Calculated properties

Q: What does HISS+SOC give for the Ga4AlP4Sb (010) surface (Cm) (3.9 Å thick film)?
A: The CBM depth below vacuum is 3.44 eV.

Q: What does r²SCAN give for the Cs2LiFeCl6 (110) surface (Fm-3m) (10.6 Å thick film) (remark: not the ground state)?
A: The CBM depth below vacuum is 5.91 eV.

Task: estimate the r²SCAN result for the (001) surface of KLiCu2Br4 (I222) (12.5 Å film).
Answer: CBM depth below vacuum 2.89 eV

Task: estimate the LDA result for the Ge2Si (001) surface (C2) (12.1 Å thick hydrogen-passivated film).
Answer: CBM depth below vacuum 3.45 eV

Task: estimate the HSE06 result for the (11-20) surface of BeCd4SSe4 (R3m) (8.2 Å film).
Answer: CBM depth below vacuum 3.87 eV

Q: What does N12-SX give for the Ba2PdPH (010) surface (P21/m) (8.8 Å thick film)?
A: The CBM depth below vacuum is 1.15 eV.

Task: estimate the r²SCAN result for the (100) surface of stannite Ag2CdGeSe4 (I-42m) (8.8 Å film).
Answer: CBM depth below vacuum 5.04 eV

Q: What does HLE17 give for the ScBN2 (11-20) surface (P3m1) (4.6 Å thick film)?
A: The CBM depth below vacuum is 2.70 eV.

Task: estimate the rev-vdW-DF2 result for an ultrathin sheet of Pt3SSe2Te3 (Cm) (number of layers: 1) (remark: doubtful).
Answer: CBM depth below vacuum 4.80 eV

Q: What does PBEsol+D3(BJ) give for an ultrathin sheet of CaPS3?
A: The CBM depth below vacuum is 4.24 eV.

Task: estimate the r2SCAN+rVV10 result for the Pb4CdS5 (001) surface (I4/m) (8.8 Å thick film).
Answer: CBM depth below vacuum 3.30 eV

Q: What does HSE06 give for the (010) surface of Pb5S2SeTe2 (Imm2) (6.2 Å film)?
A: The CBM depth below vacuum is 2.89 eV.

Q: What does PBEsol give for the MgZnTe2 (010) surface (Pna21) (8.9 Å thick film)?
A: The CBM depth below vacuum is 3.24 eV.

Task: estimate the LDA result for the Pb4CdS3Se2 (11-20) surface (R3m) (6.2 Å thick film) (remark: doubtful: the cell's symmetry or starting geometry may have kept it from a lower structure).
Answer: CBM depth below vacuum 4.33 eV

Task: estimate the rev-vdW-DF2 result for an ultrathin sheet of β-tellurium monoiodide (number of layers: 1).
Answer: CBM depth below vacuum 4.93 eV

Q: What does HSE06 give for the (110) surface of InAlBi2 (I-42d) (4.6 Å film)?
A: The CBM depth below vacuum is 3.46 eV.

Task: estimate the mBEEF result for the FrLuSe2 (11-20) surface (R-3m) (6.2 Å thick film).
Answer: CBM depth below vacuum 2.23 eV

Task: estimate the optB88-vdW result for the SrAg2GeS4 (001) surface (I222) (7.6 Å thick film).
Answer: CBM depth below vacuum 4.16 eV

Q: What does PBEsol give for the In3Al2PSb4 (010) surface (Cm) (4.4 Å thick film)?
A: The CBM depth below vacuum is 3.73 eV.

Q: What does r²SCAN give for an aluminum-for-tin substitution in a sheet of SnAt2 (substitution level 1/12)?
A: The CBM depth below vacuum is 3.91 eV.

Task: estimate the r2SCAN+D3(BJ) result for the (100) surface of ZnP2 (Pna21) (13.8 Å film).
Answer: CBM depth below vacuum 3.51 eV

Q: What does PBEsol give for the BaCu2Sb2Se6 (010) surface (P-1) (6.8 Å thick film)?
A: The CBM depth below vacuum is 4.73 eV.

Q: What does HSE06 give for the SnGe2SeTe2 (010) surface (Cm) (4.2 Å thick film)?
A: The CBM depth below vacuum is 3.71 eV.

Q: What does rev-vdW-DF2 give for the LiYPo2 (11-20) surface (R-3m) (13.1 Å thick film)?
A: The CBM depth below vacuum is 3.91 eV.